Zn at the Σ5 (001) twist grain boundary in fcc Cu, one solute atom per 0.64 nm²
functional: DFT-PBEsol
remark: the same calculation in r2SCAN missed its lab check
lowest segregation energy, referenced to a substitutional site in bulk Cu (negative values favour segregation): -0.13 eV